Calculations on SiH3SiH2 adsorbed on Rh(111) precovered with 1.9 acac per nm² (1.57 nm² cell, acac: acetylacetonate) with RPBE//rev-vdW-DF2 (remark: the same calculation in rev-vdW-DF2 missed its lab check on clean surfaces; a bond is so stretched that an adsorbate may be little more than its pieces; an adsorbed state may be short-lived) yield a formation energy (against SiH4(g) and H2(g)) of -2.47 eV.
With HSE06 (relaxed in HSE06), we obtain for the peroxide state of self-trapped holes (charge +2) in amorphous In-Zn oxide with cation ratio In:Zn = 1:5 (within a few Å of an O atom contributing to the VBM, initially threefold coordinated by Zn (1.89, 1.91, 1.93 Å), electron chemical potential at the CBM, perfect film as reference) (remark: a learned potential made the glass; not checked against measurements, and a related check on crystals missed; one site in one model) a formation energy (charge +2) of 3.30 eV.